DFT results

Crystal  Case  Theory  Remark  Result
Si(CH3)(OH)2–OSiH3 + OH⁻(aq) (Si–O cleavage, low-k SiCOH cluster model)  microsolvated by 3 extra waters, 1 mol/L etchant, associative route  r2SCAN-D4/SMD//B3LYP-D4  this method missed its lab check  Gibbs energy barrier at 25 °C (largest rise from the reactants or any minimum reached first) 63.1 kJ/mol; log10 of the Eyring rate per bond in s⁻¹ (25 °C, 1 mol/L of etchant) 1.7
the aqueous cleavage of the Si-N bond of Si(OSiH3)(NH2)2-NHSiH3 (a cluster model of silicon oxynitride) by water (helped by H3PO4)  3 further explicit waters, etchant at 1 mol/L, associative path  ωB97M-V/SMD//B3LYP-D4  this method missed its lab check; probably overstates the barrier, as another protonated group would leave first; ωB97M-V's Si-N barriers are far below those from measured etch rates  Gibbs energy barrier at 25 °C (largest rise from the reactants or any minimum reached first, even off the path) 94.3 kJ/mol; log10 of the Eyring rate per bond in s⁻¹ (25 °C, 1 mol/L of etchant) -3.7
F⁻ attack on a Si(NH2)3-NHBH2 cluster representing SiBN with Si–N bond rupture in aqueous medium  microsolvated by 3 extra waters, 1 mol/L etchant, associative route  ωB97M-V/C-PCM//B3LYP-D4  this method missed its lab check; ωB97M-V's Si-N barriers are far below those from measured etch rates  Gibbs energy barrier at 25 °C (largest rise from the reactants or any minimum reached first) 120.9 kJ/mol; log10 of the Eyring rate per bond in s⁻¹ (25 °C, 1 mol/L of etchant) -8.4
the aqueous oxidation of the Si-Si bond of Si(OH)F-Si on an edge of a ten-atom cage cut from silicon and capped with H, as on a (100) face (a cluster model of silicon) by HO2⁻  3 further explicit waters, etchant at 1 mol/L, multistep oxidation  LC-ωPBE-D3(BJ)/SMD//B3LYP-D4  this method missed its lab check; rough, as its top isn't a saddle  Gibbs energy barrier at 25 °C (largest rise from the reactants or any minimum reached first) 38.3 kJ/mol; log10 of the Eyring rate per bond in s⁻¹ (25 °C, 1 mol/L of etchant) 6.1
hydrolysis of the Si–F bond of Si(OH)3-F in water  alt. to lowest path found, associative mechanism, pure H₂O, 3 additional explicit H₂O  r2SCAN-D4/SMD//B3LYP-D4  this method missed its lab check  Gibbs energy barrier at 25 °C (largest rise from the reactants or any minimum reached first) 68.0 kJ/mol
aqueous-phase reaction of H2O2 with the hafnium silicate model cluster HfF3–OSi(OH)3 that breaks the Hf–O bond but preserves the O–O bond  microsolvated by 3 extra waters, 1 mol/L etchant, metal binds the entering ligand first  LC-ωPBE-D3(BJ)/SMD//B3LYP-D4  this method missed its lab check; the metal has fewer neighbors than in many solids, so may react far more easily than its film; the metal may hold too few waters; ωB97M-V's barriers on metals are below measured ones; forms with a further bridge, which can be much lower, were left out  Gibbs energy barrier at 25 °C (largest rise from the reactants or any minimum reached first) 65.9 kJ/mol; log10 of the Eyring rate per bond in s⁻¹ (25 °C, 1 mol/L of etchant) 1.2
H3O⁺-mediated Si–N hydrolysis in the SiN_x cluster model SiF3-NH2 in aqueous acid  3 added explicit waters, c(etchant) = 1 mol/L, associative path instead of the lowest path located  r2SCAN-D4/SMD//B3LYP-D4  this method missed its lab check; rough, as a constrained structure stands in for a saddle; a structure keeps a stray imaginary mode; probably too high, as the hydronium must stay beside the bond; ωB97M-V's Si-N barriers are far below those from measured etch rates  Gibbs energy barrier at 25 °C (largest rise from the reactants or any minimum reached first) 57.5 kJ/mol
silicon oxidation by aqueous Cl2 in the cluster approximation (Si-Si bond of Si(OH)3-SiH3)  microsolvated by 3 additional waters, 1 mol/L etchant, concerted oxidation  ωB97M-V/C-PCM//B3LYP-D4  this method missed its lab check  Gibbs energy barrier at 25 °C (largest rise from the reactants or any minimum reached first) 85.1 kJ/mol; log10 of the Eyring rate per bond in s⁻¹ (25 °C, 1 mol/L of etchant) -2.1
wet-etch step in which liquid water breaks the Si-C bond of Si(OH)F2-CH2SiH3 (cluster model for SiC or SiCO)  alt. to lowest path found, associative mechanism, pure H₂O, 3 additional explicit H₂O  ωB97M-V/C-PCM//B3LYP-D4  this method missed its lab check  Gibbs energy barrier at 25 °C (largest rise from the reactants or any minimum reached first) 167.3 kJ/mol
Cl⁻ attack on a MoO2(OH)-OMoO2OH cluster representing MoO3 with Mo–O bond rupture in aqueous medium  microsolvated by 3 extra waters, 1 mol/L etchant, metal binds the entering ligand first  r2SCAN-D4/SMD//B3LYP-D4  this method missed its lab check; the metal has fewer neighbors than in many solids, so may react far more easily than its film; the metal may hold too few waters; ωB97M-V's barriers on metals are below measured ones; forms with a further bridge, which can be much lower, were left out  Gibbs energy barrier at 25 °C (largest rise from the reactants or any minimum reached first) 34.2 kJ/mol; log10 of the Eyring rate per bond in s⁻¹ (25 °C, 1 mol/L of etchant) 6.8
silicon oxidation by aqueous H2O2 in the cluster approximation (Si-Si bond of Si(SiH3)(OH)2-SiH3)  3 extra explicit H2O, [etchant] = 1 M, multistep oxidation, not the lowest path found  ωB97M-V/C-PCM//B3LYP-D4  this method missed its lab check  Gibbs energy barrier at 25 °C (largest rise from the reactants or any minimum reached first) 97.6 kJ/mol
aqueous cleavage of the Si-H bond of Si-H on the dimer of a nine-atom cage cut from Si(100) and capped with H (a cluster model of silicon) by F⁻  microsolvated by 3 extra waters, 1 mol/L etchant, associative route  LC-ωPBE-D3(BJ)/SMD//B3LYP-D4  this method missed its lab check; B3LYP-D4 and ωB97M-V disagree, so the saddle may be misplaced; a lower path may exist  Gibbs energy barrier at 25 °C (largest rise from the reactants or any minimum reached first) 166.4 kJ/mol; log10 of the Eyring rate per bond in s⁻¹ (25 °C, 1 mol/L of etchant) -16.4
Si–Si bond rupture in aqueous medium with HF as the etching species (silicon represented by the cluster Si(SiH3)(OH)F–SiH3)  microsolvated by 3 extra waters, 1 mol/L etchant, associative route  r2SCAN-D4/SMD//B3LYP-D4  this method missed its lab check  Gibbs energy barrier at 25 °C (largest rise from the reactants or any minimum reached first) 69.7 kJ/mol; log10 of the Eyring rate per bond in s⁻¹ (25 °C, 1 mol/L of etchant) 0.6
rupture of the Ge–H bond in GeH(GeH3)(OH)-H (a cluster representing germanium) on reaction with HF2⁻ in aqueous medium  3 more waters included explicitly, 1 mol dm⁻³ etchant, proceeds directly with no adduct  r2SCAN-D4/SMD//B3LYP-D4  this method missed its lab check; ωB97M-V's barriers for Ge and SiGe are far above those from measured etch rates  Gibbs energy barrier at 25 °C (largest rise from the reactants or any minimum reached first) 99.3 kJ/mol; log10 of the Eyring rate per bond in s⁻¹ (25 °C, 1 mol/L of etchant) -4.6
the aqueous cleavage of the Si-Si bond of Si(SiH3)(PH2)(OH)-SiH3 (a cluster model of silicon with phosphorus) by HF2⁻  3 further explicit waters, etchant at 1 mol/L, an alternative to the lowest path found, associative path  r2SCAN-D4/SMD//B3LYP-D4  this method missed its lab check  Gibbs energy barrier at 25 °C (largest rise from the reactants or any minimum reached first) 73.4 kJ/mol
Ge–H oxidation in Ge(SiH3)2F–H (SiGe cluster model) by H2O2(aq)  3 further explicit waters, etchant at 1 mol/L, a second alternative to the lowest path found, multistep oxidation  LC-ωPBE-D3(BJ)/SMD//B3LYP-D4  this method missed its lab check; rough, as a constrained structure stands in for a saddle; a closed shell was kept, though an open one is lower; ωB97M-V's barriers for Ge and SiGe are far above those from measured etch rates  Gibbs energy barrier at 25 °C (largest rise from the reactants or any minimum reached first) 196.2 kJ/mol
the aqueous cleavage of the Si-N bond of Si(NH2)2(OH)-NH2 (a cluster model of silicon nitride) by H3PO4  3 further explicit waters, etchant at 1 mol/L, an alternative to the lowest path found, associative path  r2SCAN-D4/SMD//B3LYP-D4  this method missed its lab check; ωB97M-V's Si-N barriers are far below those from measured etch rates  Gibbs energy barrier at 25 °C (largest rise from the reactants or any minimum reached first) 43.8 kJ/mol
cleavage of the Si–N bond by aqueous OH⁻ in the Si(NH2)3-N(CH3)SiH3 cluster model of SiCN  3 added explicit waters, c(etchant) = 1 mol/L, associative path instead of the lowest path located  LC-ωPBE-D3(BJ)/SMD//B3LYP-D4  this method missed its lab check; ωB97M-V's Si-N barriers are far below those from measured etch rates  Gibbs energy barrier at 25 °C (largest rise from the reactants or any minimum reached first) 70.7 kJ/mol
cleavage of the Si–Ge bond by aqueous HF2⁻ in the SiH(SiH3)2-GeH3 cluster model of SiGe  microsolvated by 3 extra waters, 1 mol/L etchant, associative route  ωB97M-V/C-PCM//B3LYP-D4  this method missed its lab check; a lower path may exist; ωB97M-V's barriers for Ge and SiGe are far above those from measured etch rates  Gibbs energy barrier at 25 °C (largest rise from the reactants or any minimum reached first) 108.8 kJ/mol; log10 of the Eyring rate per bond in s⁻¹ (25 °C, 1 mol/L of etchant) -6.3
the aqueous cleavage of the Si-Cl bond of Si(OH)3-Cl by water (helped by HF)  3 further explicit waters, etchant at 1 mol/L, an alternative to the lowest path found, associative path  PBE0-D3(BJ)/SMD//B3LYP-D4  this method missed its lab check  Gibbs energy barrier at 25 °C (largest rise from the reactants or any minimum reached first) 52.7 kJ/mol
the aqueous oxidation of the Ge-Ge bond of GeH(GeH3)(SiH3)-GeH3 (a cluster model of SiGe) by H2O2  3 further explicit waters, etchant at 1 mol/L, one-step oxidation  LC-ωPBE-D3(BJ)/SMD//B3LYP-D4  this method missed its lab check; B3LYP-D4 and ωB97M-V disagree, so the saddle may be misplaced; ωB97M-V's barriers for Ge and SiGe are far above those from measured etch rates  Gibbs energy barrier at 25 °C (largest rise from the reactants or any minimum reached first) 214.0 kJ/mol; log10 of the Eyring rate per bond in s⁻¹ (25 °C, 1 mol/L of etchant) -24.7
the aqueous cleavage of the Si-O bond of SiF2-O in the ring SiF2O(SiH2O)2 (a cluster model of strained SiO2) by water  3 further explicit waters, in pure water, associative path  ωB97M-V/SMD//B3LYP-D4  this method missed its lab check  Gibbs energy barrier at 25 °C (largest rise from the reactants or any minimum reached first) 36.3 kJ/mol; log10 of the Eyring rate per bond in s⁻¹ (25 °C, in pure water) 6.4
aqueous-phase hydrolysis of the Si-Ge linkage by water in the Si(GeH3)2F-GeH3 cluster representing SiGe  3 additional explicit water molecules, pure water, associative mechanism  LC-ωPBE-D3(BJ)/SMD//B3LYP-D4  this method missed its lab check; ωB97M-V's barriers for Ge and SiGe are far above those from measured etch rates  Gibbs energy barrier at 25 °C (largest rise from the reactants or any minimum reached first) 97.8 kJ/mol; log10 of the Eyring rate per bond in s⁻¹ (25 °C, in pure water) -4.3
aqueous reaction in which F⁻ breaks the Ge-Ge bond of the Ge model cluster Ge(GeH3)2F-GeH3  microsolvated by 3 extra waters, 1 mol/L etchant, associative route  ωB97M-V/SMD//B3LYP-D4  this method missed its lab check; ωB97M-V's barriers for Ge and SiGe are far above those from measured etch rates  Gibbs energy barrier at 25 °C (largest rise from the reactants or any minimum reached first) 131.0 kJ/mol; log10 of the Eyring rate per bond in s⁻¹ (25 °C, 1 mol/L of etchant) -10.2; log10 of the second-order Eyring rate constant per bond in L mol⁻¹ s⁻¹ (25 °C, dilute limit) -10.2
aqueous cleavage of the As-O bond of As(OH)2-OAs(OH)2 (a cluster model of the native oxide of a III-V compound of As) by HCl  3 extra explicit H2O, [preassociated etchant] = 1 M, direct route, no adduct  ωB97M-V/SMD//B3LYP-D4  this method missed its lab check  Gibbs energy barrier at 25 °C (largest rise from the reactants or any minimum reached first) 52.2 kJ/mol; log10 of the Eyring rate per bond in s⁻¹ (25 °C, 1 mol/L of preassociated etchant) 3.6
Ti(OH)3-NHTi(OH)3 + NH3 reaction in water (Ti–N cleavage, cluster model of an oxidized Ti nitride surface)  microsolvated by 3 extra waters, 1 mol/L etchant, metal binds the entering ligand first  ωB97M-V/SMD//B3LYP-D4  this method missed its lab check; the metal has fewer neighbors than in many solids, so may react far more easily than its film; the metal may hold too few waters; ωB97M-V's barriers on metals are below measured ones; forms with a further bridge, which can be much lower, were left out  Gibbs energy barrier at 25 °C (largest rise from the reactants or any minimum reached first) 47.0 kJ/mol; log10 of the Eyring rate per bond in s⁻¹ (25 °C, 1 mol/L of etchant) 4.6
Si-C bond breaking in the SiF3-CH(SiH3)2 model cluster for SiC or SiCO (etch species: OH⁻, solvent: water)  microsolvated by 3 extra waters, 1 mol/L etchant, associative route  DLPNO-CCSD(T)/CBS//B3LYP-D4 plus ωB97M-V/SMD solvation  this method missed its lab check  Gibbs energy barrier at 25 °C (largest rise from the reactants or any minimum reached first) 125.0 kJ/mol; log10 of the Eyring rate per bond in s⁻¹ (25 °C, 1 mol/L of etchant) -9.1
hydrolytic Si–N bond scission by H3O⁺ in aqueous acid for silicon oxynitride modeled as the Si(OSiH3)2(OH)-NHSiH3 cluster  microsolvated by 3 extra waters, 1 mol/L etchant, associative route  PBE0-D3(BJ)/SMD//B3LYP-D4  this method missed its lab check; ωB97M-V's Si-N barriers are far below those from measured etch rates  Gibbs energy barrier at 25 °C (largest rise from the reactants or any minimum reached first) 53.6 kJ/mol; log10 of the Eyring rate per bond in s⁻¹ (25 °C, 1 mol/L of etchant) 3.4
aqueous cleavage of the Si-Si bond of Si(NH2)3-SiH3 (a cluster model of silicon-rich nitride) by HF  microsolvated by 3 extra waters, 1 mol/L etchant, associative route  r2SCAN-D4/SMD//B3LYP-D4  this method missed its lab check; probably overstates the barrier, as another protonated group would leave first  Gibbs energy barrier at 25 °C (largest rise from the reactants or any minimum reached first, even off the path) 69.8 kJ/mol; log10 of the Eyring rate per bond in s⁻¹ (25 °C, 1 mol/L of etchant) 0.6
cleavage of the Si–O bond by H3PO4 in water for the Si(OSiH3)2Cl-OSiH3 cluster model of SiO2  microsolvated by 3 extra waters, 1 mol/L etchant, associative route  ωB97M-V/SMD//B3LYP-D4  this method missed its lab check  Gibbs energy barrier at 25 °C (largest rise from the reactants or any minimum reached first) 79.3 kJ/mol; log10 of the Eyring rate per bond in s⁻¹ (25 °C, 1 mol/L of etchant) -1.1; log10 of the second-order Eyring rate constant per bond in L mol⁻¹ s⁻¹ (25 °C, dilute limit) -1.1
aqueous cleavage of the In-O bond of In(OH)2(H2O)-OSn(OH)3 (a cluster model of an oxide of In, Ga, Zn or Sn, such as IGZO or ITO) by F⁻  microsolvated by 3 extra waters, 1 mol/L etchant, metal binds the entering ligand first  PBE0-D3(BJ)/SMD//B3LYP-D4  this method missed its lab check; the metal has fewer neighbors than in many solids, so may react far more easily than its film; the metal may hold too few waters; ωB97M-V's barriers on metals are below measured ones; forms with a further bridge, which can be much lower, were left out  Gibbs energy barrier at 25 °C (largest rise from the reactants or any minimum reached first) 35.1 kJ/mol; log10 of the Eyring rate per bond in s⁻¹ (25 °C, 1 mol/L of etchant) 6.7
the aqueous cleavage of the B-O bond of B(OH)2-OSi(OH)3 (a cluster model of borosilicate glass) by HF with H3O⁺  3 further explicit waters, etchant at 1 mol/L, its parts already together, associative path  ωB97M-V/C-PCM//B3LYP-D4  this method missed its lab check  Gibbs energy barrier at 25 °C (largest rise from the reactants or any minimum reached first) 44.9 kJ/mol; log10 of the Eyring rate per bond in s⁻¹ (25 °C, 1 mol/L of preassociated etchant) 4.9